Compound	Case	Theory	Remark	Infrared intensity per cell for polarization perpendicular to the surface [km/mol]
a-SiO₂ surface at a coverage of 4.1 OH/nm²	band of the umbrella of CH3 bonded to Si (2 modes per cell) at the reacting site after the step O-H* + SiMe3(OEt) → O-SiMe2(OEt)* + CH4, cell area 1.5 nm²	rev-vdW-DF2	not checked against measurements; one small patch, and a learned potential made the glass; the product may have lower forms	21